Computed values

Crystal	Symmetry	Method	Average Bader volume per Ti atom [Å3]	Average Bader volume per N atom [Å3]
Ti2N	R-3m	DFT (r2SCAN)	12.9	11.6